Simulation summary

At the PET-OMat-S (machine-learned potential) level, Ni4Pt4Fe in No. 139 shows a ΔE_f of -0.15 eV atom⁻¹.
At the DFT-PBEsol level, Fe2B in No. 140 (parallel (FM) spin order) shows an a-axis lattice constant of 4.984 Å, a c lattice constant of 4.156 Å, a density of 7.881 g/cm³ and a mean NN distance of 2.113 Å. Experiment gives Fe2B (tetragonal, I4/mcm) a = 5.132 Å and a density of 7.3 g/cm³.